DFT results

When a (110)-oriented slab of Rb2TeO2F4 (film thickness ca. 10 Å, Miller–Bravais indices {10-10} in the hexagonal parent, Cs substitution at the outermost Rb positions) is calculated with r2SCAN, the electron affinity is 1.48 eV.
When the (010) surface of Ba2In2Bi2P [C2/m] (6.5-Å-thick slab) is calculated with PBEsol, the DOS within ~0.2 eV of EF is 0.275 states/eV per atom.
When Al substituting for Nb in L12 NbRu3 [Pm-3m] (12.5% Al) is calculated with r2SCAN, the DOS within ~0.4 eV of EF is 1.075 states/eV per atom.
We ran r2SCAN on LiCo6Ge6 [P-31m] and found that its DOS within ~0.4 eV of EF is 0.712 states/eV per atom.